Calculated properties

| Crystal | Symmetry | System | Functional | Density of states within about 0.4 eV of the Fermi energy [states/eV per atom] |
|---|---|---|---|---|
| Ge5Si4C | Cm | neutral Si interstitial, 30-atom cell | r2SCAN+SOC | 0.110 |
| Co2Sn3 intermetallic | P6_3/mmc | - | DFT-PBEsol | 0.870 |
| Ta3Nb5P8 | Cm | Ge substituting for P (site 4 of 8), 1 in 16 | DFT-PBEsol | 0.334 |
| Ti2Ag intermetallic | I4/mmm | As_Ti defect, substituted fraction x = 1/18 | SCAN+rVV10 | 0.780 |